| Crystal | System | Method | Remark | Result |
|---|---|---|---|---|
| polar orthorhombic (Pca21) HfO2 | clamped to the polar phase's (011) plane at -3% biaxial strain, in its own lowest orientation | LDA | not checked against measurements | shortest edge of the pseudocubic cell 4.988 Å; middle edge of the pseudocubic cell 4.992 Å; longest edge of the pseudocubic cell 5.027 Å |
| ZrO2:(Ga,F) in the polar Pca2₁ phase, 3.12% cation-site Ga and 1.56% anion-site F | stress-free, one quasi-random Zr31GaO63F cell | r2SCAN | - | mean static permittivity (at fixed strain) 25.8; static permittivity along the long axis a (at fixed strain) 21.7; static permittivity along b (at fixed strain) 27.7; static permittivity along the polar axis c (at fixed strain) 28.1 |